model 4 of SiO₂ on polar 4H-SiC surfaces, C atom (bonded to 3 Si at 1.88 to 1.91 Å and 1 P at 1.89 Å; bonded to the added P; 1.3 Å into the 4H-SiC from the interface at the Si face (0001) of 4H-SiC) at a C dangling bond (backed by three C, a C on a Si site of the top layer) with P in place of the C (charge 0; 0.6 Å into the 4H-SiC from the interface at the Si face (0001) of 4H-SiC) in a stack
functional: HSE06 ΔSCF
remark: atoms' shifts narrowly missed their lab check; one small model of the interface
change in the same atom's C 1s binding energy on introducing the defect: -0.32 eV

SiO₂(101) (α-cristobalite, single SiOH: 4.9 nm⁻²), C atom (in C16H41N4Nb; bonded to 2 H, N and C; C-N 1.50 Å, C-C 1.51 Å) of reacted Nb(NtBu)(NEt2)3 (turned into C16H41N4Nb (with H2 from the slab, on O)), coverage 0.61 per nm²
functional: r2SCAN ΔSCF on r2SCAN+rVV10 geometries
remark: not checked against measurements; other products may be lower
core-level C 1s binding-energy shift (relative to C bonded to 2 H, N and C in gaseous Nb(NtBu)(NEt2)3, a mean over 6 such atoms): 0.03 eV
initial-state part of the C 1s shift (relative to C bonded to 2 H, N and C in gaseous Nb(NtBu)(NEt2)3, a mean over 6 such atoms): 0.68 eV
final-state (screening) part of the C 1s shift (relative to C bonded to 2 H, N and C in gaseous Nb(NtBu)(NEt2)3, a mean over 6 such atoms): -0.65 eV

W(110)-(2×1)-O (θ = 1/2, 3-fold hollow sites), C atom (in C2H6N; bonded to 3 H and N; one of 2 alike) of the adsorbed product of the step Hf(NMe2)4 → Hf(NMe2)3* + NMe2*, coverage 0.88 per nm²
functional: r2SCAN ΔSCF on r2SCAN+rVV10 geometries
remark: not checked against measurements; the product may have lower forms
core-level C 1s binding-energy shift (relative to C bonded to 3 H and N in gaseous Hf(NMe2)4, a mean over 8 such atoms, after adding the adsorbate-free surface's work function): -0.59 eV
initial-state part of the C 1s shift (relative to C bonded to 3 H and N in gaseous Hf(NMe2)4, a mean over 8 such atoms, after adding the adsorbate-free surface's work function): 1.61 eV
final-state (screening) part of the C 1s shift (relative to C bonded to 3 H and N in gaseous Hf(NMe2)4, a mean over 8 such atoms, after adding the adsorbate-free surface's work function): -2.20 eV

hydroxyl-covered monoclinic HfO₂(001) with a bridging OH density of 7.6 × 10¹⁴ cm⁻², C atom (in C4H13HfN2O; bonded to 3 H and N; one of 4 alike) of the adsorbed product of the step O-Hf(NMe2)3* + H2O → O-Hf(NMe2)2(OH)* + HNMe2 (earlier: Hf(NMe2)4 binds at O-H and loses NMe2 as HNMe2), coverage 0.95 per nm²
functional: r2SCAN ΔSCF on r2SCAN+rVV10 geometries
remark: not checked against measurements; the product may have lower forms
core-level C 1s binding-energy shift relative to C bonded to 3 H and N in gaseous Hf(NMe2)4, a mean over 8 such atoms: -0.37 eV
ΔEIS(C 1s) relative to C bonded to 3 H and N in gaseous Hf(NMe2)4, averaged over 8 such atoms: 0.45 eV
final-state relaxation contribution to the C 1s BE shift with respect to C bonded to 3 H and N in the gas-phase tetrakis(dimethylamido)hafnium molecule, averaged over 8 such atoms: -0.82 eV

H–Ge(100)(2×1) with one Ge–H bond per dimer atom, C atom (in C9H17N2Zr; bonded to H, 2 C and Zr; one of 5 alike) of the adsorbed product of the step Ge-H* + ZrCp(NMe2)3 → Ge-Zr(C5H5)(NMe2)2* + HNMe2, coverage 0.78 per nm²
functional: HSE06 ΔSCF on r2SCAN+rVV10 geometries
remark: not checked against measurements; the product may have lower forms
shift in C 1s binding energy relative to the C with H, 2 C and Zr neighbours in gaseous ZrCp(NMe2)3: -0.20 eV

bare β-Si₃N₄ (101̄0) surface, C atom (bonded to 3 H and Si; C-Si 1.84 Å; one of 2 alike) of intact adsorbed SiMe3(NMe2), coverage 0.76 per nm²
functional: HSE06 ΔSCF on r2SCAN+rVV10 geometries
remark: not checked against measurements; a bond of the surface opens
ΔEB(C 1s) relative to C bound to one Si and 3 H in gaseous (CH3)3SiN(CH3)2: 0.28 eV

TiN(111), with a full layer of NH in the places of the next N, C atom (in C4H10AlO; bonded to H, O and 2 C) of the adsorbed product of the step N-H* + AlMe2(OiPr) → N-AlMe(OiPr)* + CH4, coverage 1.08 per nm²
functional: r2SCAN ΔSCF on r2SCAN+rVV10 geometries
remark: not checked against measurements; an idealized termination; the product may have lower forms; the hole is probably overscreened in this small cell
core-level C 1s binding-energy shift (relative to C bonded to H, O and 2 C in gaseous AlMe2(OiPr), after adding the adsorbate-free surface's work function): -1.98 eV
final-state (screening) part of the C 1s shift (relative to C bonded to H, O and 2 C in gaseous AlMe2(OiPr), after adding the adsorbate-free surface's work function): -1.04 eV

adsorbate-free Ta(110), C atom (in C3H7O; bonded to 3 H and C; one of 2 alike) of reacted iPrOH (split into C3H7O (on Ta) and H (on Ta)), coverage 0.81 per nm²
functional: PBEsol ΔSCF on r2SCAN+rVV10 geometries
remark: not checked against measurements; other products may be lower
core-level C 1s binding-energy shift (relative to C bonded to 3 H and C in gaseous iPrOH, a mean over 2 such atoms, after adding the adsorbate-free surface's work function): -0.99 eV

clean AlN(101̄0) slab, C atom (in C2H6N; bonded to 3 H and N; C-N 1.46 Å) of reacted W(NtBu)2(NMe2)2 (split into C10H24N3W (on Al and N) and C2H6N (on Al)), coverage 0.59 per nm²
functional: r2SCAN ΔSCF on r2SCAN+rVV10 geometries
remark: not checked against measurements; other products may be lower
C 1s binding energy shift with respect to C bonded to 3 H and N in gas-phase BTBMW: -1.05 eV
initial-state part of the C 1s shift (relative to C bonded to 3 H and N in gaseous W(NtBu)2(NMe2)2): -0.04 eV
final-state (screening) part of the C 1s shift (relative to C bonded to 3 H and N in gaseous W(NtBu)2(NMe2)2): -1.01 eV

adsorbate-free Ir(111), C atom (in C2H5N; bonded to 3 H and N) of the adsorbed product of the step NMe2* → MeN=CH2* + H* (earlier: NMe2 is adsorbed alone), coverage 0.98 per nm²
functional: RPBE ΔSCF on r2SCAN+rVV10 geometries
remark: not checked against measurements; the product may have lower forms
core-level C 1s binding-energy shift (relative to C bonded to 3 H and N in gaseous HNMe2, after adding the adsorbate-free surface's work function): -1.04 eV

Si(100)-(2×1), with one OH and one H on each dimer, and every OH on the same side of the row, C atom (in C6H19AlN3; bonded to 3 H and N; C-N 1.45 Å; one of 4 alike) of reacted Al(NMe2)3 (turned into C6H19AlN3 (with H from the slab, on O)), coverage 0.85 per nm²
functional: HSE06 ΔSCF on r2SCAN+rVV10 geometries
remark: not checked against measurements; the surface is metastable, as it has a lower form; other products may be lower
C 1s XPS chemical shift from C bound to 3 H and one N in gas-phase Al[N(CH3)2]3: -0.80 eV

hydroxyl-terminated alpha-Al₂O₃(11̄02) with 4.1 terminal and 4.1 bridging OH groups per square nanometer, C atom (in CH3; bonded to 3 H, and to Al of the surface) of reacted AlMe3 (split into C2H6Al (on Al and O) and CH3 (on Al)), coverage 0.82 per nm²
functional: HSE06 ΔSCF on r2SCAN+rVV10 geometries
remark: not checked against measurements; other products may be lower
C 1s photoelectron binding-energy shift ΔEb, taking C bonded to 3 H and Al in gaseous (CH3)3Al as zero: -1.93 eV